Computed values

r2SCAN+SOC run on CaTiO3 [P4mm], on the lattice of PbTiO3 (remark: doubtful) finished: directionally averaged hole effective mass (harmonic mean) = 1.482 m_0
PET-OMAD-S (machine-learned potential) run on CuPt-ordered In2PAs [R3m], +1% uniaxial strain along [0001] finished: atomic volume = 26.9 Å³/atom